Q: What does WC give for Li2MnV3O8 (R3m)?
A: The net magnetic moment μ is 0.57 μB per atom.

Q: What does DFT (PBEsol) give for BaMnPAs (I4/mmm) (+0.8% equibiaxial strain in (110))?
A: The net magnetic moment μ is 0.00 μB per atom.